HSE06+D3 predicts that LaH<sub>2</sub>I in #164 has a calculated energy band gap of 2.96 eV.
r2SCAN+SOC gives Y<sub>2</sub>GaTe in #63 a DOS within ~0.2 eV of E<sub>F</sub> of 0.599 states/eV per atom.
HSE06 predicts that a cadmium-for-gold substitution (Cd<sub>Au</sub>) (8-fold site) in Zr<sub>4</sub>NbAu<sub>3</sub> in #123 (on 1 of 12 sublattice sites) has a substitution energy E<sub>sub</sub> of 0.95 eV.
LDA predicts that the (0 0 1) rock-salt NaH surface (14.3 Å thick) has an E<sub>surf</sub> of 0.29 J m-2.